DFT results

Si(100)-(2×1) with a monolayer of hydrogen (one H on every dimerized Si), reaction Si-H* + TaCl5 → Si-TaCl4* + HCl (ligand exchange on a hydrogen-ended surface), computational cell spanning 1.18 nm^2 / r²SCAN+rVV10 / newly formed Ta–Si bond distance in the final state 2.62 Å